We ran transition-state theory on optB88-vdW//r2SCAN+rVV10 on the reaction MoOF4 → MoOF3* + F* at a full inhibitor layer of acetylacetone (enol) (bound by Hacac + OH* → C5H7O2* + H2O; 3.6 per nm²), less one molecule per cell, on amorphous Al2O3 surface with an OH density of 7.2 nm⁻² (1.11 nm² supercell, gas pressure 10 Pa) (remark: not checked against measurements; from a constrained structure, not a true saddle; one patch of a glass that a learned potential made; the slab has a lower form; the true top may be higher; with estimated vibrations) and found that its lg(k/s⁻¹) for the reaction starting from the adsorbed state, 400 °C is 11.0.
When Cl in place of one Si atom 4.4 Å below the Si-terminated tetragonal MoSi2(112) surface is calculated with rev-vdW-DF2, the Δz of Cl from the topmost clean-surface atoms (positive outward) is -4.21 Å, the Cl displacement from the ideal lattice site is 0.14 Å, the nearest-neighbor Cl–Mo distance is 2.45 Å, the nearest-neighbor Cl–Si distance is 2.71 Å, the Bader net atomic charge Q(Cl) is -0.65 e and the Δr_max (host atoms) is 0.32 Å.
We ran HSE06 + one-dimensional multiphonon theory on Sb incorporated on the Ga sublattice in GaN (gallium mononitride) (total magnetic moment 0 μB for q = +2 and 1 μB for q = +1) (remark: from an extrapolated curve; near or past the s-wave limit, so it only shows fast capture; such values missed their lab check badly, and real capture can be far faster) and found that its electron capture cross section by direct multiphonon emission at 300 K for the defect in charge state +2 is 8.3e-12 cm², its electron capture cross section by direct multiphonon emission at 150 K for the defect in charge state +2 is 1.8e-11 cm², its electron capture cross section by direct multiphonon emission at 450 K for the defect in charge state +2 is 5.1e-12 cm², its direct multiphonon rate coefficient for electron capture at T = 300 K into the defect with initial charge q = +2 is 0.00022 cm³/s and its apparent activation energy for thermally activated electron capture, from σn(T) near 300 K, capture at charge +2 is -0.03 eV.
We ran a collision-limit estimate on ωB97M(2)//PBE0-D3(BJ) on the gas-phase reaction Li(hfac) → Li + hfac (hfac: hexafluoroacetylacetonato) (remark: not checked against measurements) and found that its upper limit of log10 k∞ (k∞ in s⁻¹) at 200 °C is -40.4, its upper limit of log10 k∞ (k∞ in s⁻¹) at 300 °C is -30.3 and its upper limit of log10 k∞ (k∞ in s⁻¹) at 400 °C is -23.2.
When Te on Si's site at the quadruple Shockley stacking fault (4,4) on (0001) in SiC (P63mc) (4H polytype, Zhdanov numbers counted towards the Si face, charge 0) is calculated with PBEsol on rescaled r2SCAN geometries (VASP) (remark: not checked against measurements), the segregation energy at the site closest to the fault plane (relative to the bulk hexagonal site, negative if bound) is -0.176 eV and the ΔE_seg = E(lowest-energy site near fault) − E(bulk hexagonal site) is -0.340 eV.
We ran scalar-relativistic ωB97M-V on the Li + O system (two neutral atoms in free space) (classical trajectories on the repulsive branch of the lowest potential curve found, at the stated c.m. energy) (remark: not checked against measurements) and found that its momentum-transfer cross section at 100 eV is 0.804 Å², its momentum-transfer cross section at 300 eV is 0.352 Å², its momentum-transfer cross section at 1000 eV is 0.123 Å² and its momentum-transfer cross section at 3000 eV is 0.0354 Å².
We ran DD-PBE0 on HSE06 geometries on B incorporated on the Si sublattice paired with As incorporated on the Si sublattice in alpha-quartz silicon(IV) oxide (No. 154) (charge +1, spin 1/2, about C1 symmetry, nucleus: Si with 4 O at 1.60 to 1.65 Å, 3.32 Å from the atom with the most spin) (remark: HSE06, which gave the structure, may spread the hole too far; the isotropic part lacks core polarization) and found that its isotropic ²⁹Si hyperfine parameter A_iso is 13.5 MHz and its anisotropic ²⁹Si hyperfine constant b (A∥ = a + 2b) is -0.36 MHz.
We ran LAK on r2SCAN geometries on an O atom (bonded to 1 Ga and 3 Zn at 1.89 to 2.07 Å) in amorphous In-Ga-Zn-O (In:Ga:Zn = 1:3:2) (defect-free, melt-quenched sample 4) (remark: such values missed their lab check; a learned potential made the glass) and found that its C_Q(¹⁷O) is -1.92 MHz.